Calculated properties

Formula, Case, Functional, Remark, Result
low-density non-crystalline InGaZnO4 (mass density 4.75 g/cm³), "O atom (bonded to 3 In; 3.63 Å from the defect) at an O vacancy (charge 0; the missing O was bonded to 3 In and 1 Ga; nearest metals In at 1.6 Å, In at 2.2 Å, In at 2.5 Å, Ga at 2.6 Å and Zn at 3.4 Å)", LAK on r2SCAN geometries, such values missed their lab check; a learned potential made the glass, oxygen-17 quadrupolar coupling C_Q 3.73 MHz
unsupported (011) nanosheet comprising 8 cationic layers of orthorhombic Pca21-HfO2, "top and bottom surfaces each with 1 adsorbed HF per 37 Å² cell, polar direction c", r2SCAN+rVV10, not checked against measurements; it may have no barrier to the lower form; sensitive to the arrangement of H; only metastable; the k-mesh can miss a band edge, ionization potential (IP) on the positive-polarization side 6.21 eV; IP on the negative side of the polarization 8.47 eV; χ (P⁺ surface) 2.89 eV; P− surface electron affinity 5.15 eV; theoretical band gap Eg (counting any surface states) 3.32 eV